Computed values

compound & case & theory & remark & result \\
\hline
interstitial oxygen near the interface between amorphous Al2O3 and the underlying amorphous InGaZn4O7 & 0.1 Å deep in the amorphous Al2O3 measured from interface #1, number of bonds: 2 to O for charge +2 e, 2 to Al and 3 to Zn for charge -2 e & HSE06 & one site in one model; the defect moves or rebonds away from this site & net spin moment (charge state -2) 0.00 μB; length of the O atom's shortest bond, to Al (charge state -2) 1.930 Å; intrinsic atomic orbital (IAO) charge of the O atom (charge state -2) -1.13 e \\
V_O with added N near the a-HfO2/a-Al2O3 interface & distance from interface 1 into the amorphous Al2O3: 0.1 Å & HSE06 & one site in one model & net spin moment (charge state 0) 1 μB; length of the N atom's shortest bond, to Al (charge state 0) 1.873 Å; intrinsic atomic orbital (IAO) charge of the N atom (charge state 0) -0.73 e; largest Hirshfeld spin of one atom, on N (charge state 0) 0.72 μB \\
substitutional Ti on an Ga site with added H near the amorphous HfO2/amorphous InGaZnO4 interface & distance from interface 1 into the amorphous InGaZnO4: 2.9 Å & HSE06 & one site in one model & net spin moment (charge state +2) 0.00 μB \\
one C atom on free-standing h-BN monolayer with a four-atom pore (one N plus its three neighbours removed) lined by 6 substitutional O & where it comes down on the surface & r2SCAN+rVV10 & bonds of the sheet break open; the atom pulls one of the sheet's from its place & net spin moment 0.00 μB \\
interstitial Ge atom close to the interface of HfO2/SiO2 with Si0.75Ge0.25(001) pseudomorphically strained to Si & 0.9 Å into the Si0.75Ge0.25 from interface 4, the lower (001) face of Si0.75Ge0.25 against SiO2, bonded to 3 O at charge +2, bonded to 2 Si at charge -1 & HSE06 & one site in one model; its depth differs with its charge & net spin moment (charge state +2) 0.00 μB; length of the Ge atom's shortest bond, to O (charge state +2) 1.918 Å; intrinsic atomic orbital (IAO) charge of the Ge atom (charge state +2) 0.94 e \\
an O vacancy near the interface of SiO2 on the polar faces of 4H-SiC (model 3) & 3.2 Å into the amorphous SiO2 from interface 1, the Si face, (0001), of 4H-SiC against SiO2, at a site bonded to 2 Si & HSE06 & one site in one model & net spin moment (charge state +1) 1 μB; shortest distance across the vacancy, Si-Si (charge state +1) 3.58 Å; largest Hirshfeld spin of one atom, on Si (charge state +1) 0.60 μB \\
missing nitrogen atom with 2 added hydrogen atoms near the interface of SiO2 with the polar faces of Al0.25Ga0.75N & site in Al0.25Ga0.75N, distance to interface 1 = 1.3 Å, Al0.25Ga0.75N(0001) metal face next to SiO2 & HSE06 & one site in one model; its depth differs with its charge & net spin moment (charge state -2) 1 μB; largest Hirshfeld spin of one atom, on Ga (charge state -2) 0.42 μB \\
N replacing O near the interface of an amorphous Al2O3 layer on amorphous InGa3Zn2O8 & z = 6.3 Å into a-InGa3Zn2O8 (z = 0 at interface 1), bonding neighbors: 1 Ga, 2 In, 1 Zn & HSE06 & one site in one model & net spin moment (charge state +1) 0.00 μB; length of the N atom's shortest bond, to O (charge state +1) 1.462 Å; intrinsic atomic orbital (IAO) charge of the N atom (charge state +1) -0.71 e \\
Ga replacing Si near the interface of an amorphous SiO2 layer on amorphous InGaZnO4 & site in the amorphous SiO2 film, 5.7 Å off interface 2, CN = 4 (O) & HSE06 & one site in one model & net spin moment (charge state +1) 0.00 μB; length of the Ga atom's shortest bond, to O (charge state +1) 1.744 Å; intrinsic atomic orbital (IAO) charge of the Ga atom (charge state +1) 1.28 e \\
O vacancy with 2 La in place of 2 Hf beside it near the interface of orthorhombic HfO2(100) on amorphous SiO2 & 0.7 Å from interface 1, on the orthorhombic HfO2 side & HSE06 & one site in one model & net spin moment (charge state -2) 0.00 μB \\
one F atom on free-standing pristine graphene & where it lands & r2SCAN+rVV10 & the spin state depends on the k-mesh & net spin moment 0.99 μB \\
interstitial indium near the interface between amorphous HfO2 and the underlying amorphous InGaZn4O7 & z = 0.4 Å into a-HfO2 (z = 0 at interface 1), nearest bonded atoms 4 O at q = +3 and 3 O at q = +1 & HSE06 & one site in one model; its depth differs with its charge & net spin moment (charge state +3) 0.00 μB; length of the In atom's shortest bond, to O (charge state +3) 1.996 Å; intrinsic atomic orbital (IAO) charge of the In atom (charge state +3) 1.16 e \\